Computed values

hydroxylated monoclinic ZrO2(-111), with 4.5 bridging OH per nm², C atom (bonded to 3 H and C; C-C 1.53 Å; one of 2 alike) of intact adsorbed GaEt3, coverage 0.75 per nm²
functional: PBEsol ΔSCF on r2SCAN+rVV10 geometries
remark: its lab check passed, but had no case like this; a bond of the surface opens
C 1s core-level binding energy (CLBE, from the surface's pre-adsorption vacuum level, aligned to one measured peak): 289.04 eV